Calculated properties

4H-SiC, carbon-site gallium, 4H, C(h) site, charge state +1, 2 unpaired electrons, free-carrier scattering neglected, defect concentration 1×10²⁰ cm⁻³, directionally averaged / PBEsol (partly with r2SCAN force constants) + T-matrix and Boltzmann transport (remark: the same calculation in r2SCAN missed its lab check on dopants that give free carriers; the defect's scattering is probably a little low; leaves out scattering by the defect's spin or reorientation; from a small supercell, whose images affect the defect strongly; sensitive to a small gap between the defect's levels) / LTC at 300 K with the defect modelled solely by changes in interatomic force constants: 154 W/(m K)
α-quartz SiO2 [P3221], Fe on Si's site, charge 0, spin 2, about C2 symmetry, nucleus: O with 1 Si at 1.62 Å and 1 Fe at 1.74 Å, 1.74 Å from the atom with the most spin, mean of 2 alike / HSE06 hybrid DFT / ¹⁷O isotropic hyperfine coupling constant: -17.9 MHz / anisotropic part b of the ¹⁷O hyperfine interaction (A∥ = a_iso + 2b): 4.82 MHz / quadrupolar coupling constant χ of oxygen-17: -4.84 MHz / EFG asymmetry parameter η: 0.60 / Voronoi spin population of the atom: 0.105 electrons / s-orbital spin population in the atom's PAW sphere: 0.008 electrons
an O vacancy with 2 N in place of 2 O beside it near the interface of amorphous Al2O3 on amorphous In3GaZn2O8, 0.4 Å into the amorphous In3GaZn2O8 from interface 1 / TASK (remark: one site in one model; shallow levels aren't counted; includes a wider rearrangement of the stack) / stable charge state at the VBM of amorphous In3GaZn2O8: 4 e / thermodynamically stable charge state for EF at the a-In3GaZn2O8 CBM: 0.00 e
a-In-Ga-Zn-O (In:Ga:Zn = 1:4:1) containing an H_i defect, sample average / r2SCAN meta-GGA (remark: a learned potential made the glass; not checked against measurements; the RPA puts such levels lower in energy; some of its traps are shallow in r2SCAN, and may ionise in a larger cell) / EC − ε(+1/-1) with each charge state at its lowest-energy site: -0.50 eV
monoclinic (P21/c) HfO2 with Zr on 50% of the cation sites, stress-free, one quasi-random Hf16Zr16O64 cell / r2SCAN meta-GGA / shortest axis of the pseudocubic unit cell: 5.133 angstrom / pseudocubic lattice parameter bpc, with apc ≤ bpc ≤ cpc: 5.203 angstrom / longest pseudocubic lattice constant: 5.312 angstrom
antiparallel bilayer of MoSe2 on WSe2 midway between AbA BaB and AbA CbC stacking, stacking order: bottom → top, anions: uppercase, lattices: strained to match, doping: symmetric dual gate, carrier temperature: 300 K, geometry: fixed / rev-vdW-DF2 with spin-orbit coupling (remark: not checked against measurements) / electronic free energy relative to AbA BaB stacking with 3×10¹³ holes per cm²: 26.39 meV per unit cell / electronic free energy relative to AbA BaB stacking with 1×10¹³ holes per cm²: 26.17 meV per unit cell / electronic free energy relative to AbA BaB stacking with 0.3×10¹³ holes per cm²: 26.19 meV per unit cell / electronic free energy relative to AbA BaB stacking with no carriers: 26.21 meV per unit cell / electronic free energy relative to AbA BaB stacking with 0.3×10¹³ electrons per cm²: 26.28 meV per unit cell / electronic free energy relative to AbA BaB stacking with 1×10¹³ electrons per cm²: 26.43 meV per unit cell
amorphous HfO2 with 6.7 OH per nm², O atom (bonded to C, and to Hf of the surface; accepting an H bond from O) of intact adsorbed acetylacetone (enol), coverage 0.84 per nm² / PBEsol ΔSCF on r2SCAN+rVV10 geometries (remark: not checked against measurements; one small patch, and a learned potential made the glass) / O 1s core-level shift vs. C-bonded O in gaseous Hacac: -0.41 eV
bare AlN(10-10), band of the Si-N stretch of N bonded to three Al and Si (mixed with the skeletal bend at Al bonded to four N; one mode per cell) at the reacting site after the step SiMe3(NMe2) → SiMe3* + NMe2*, in-plane cell area of 0.9 nm² / GGA-PBEsol (remark: not checked against measurements; the product may have lower forms; rough, from few k-points) / IIR per cell (in-plane, x + y): 2.9 km/mol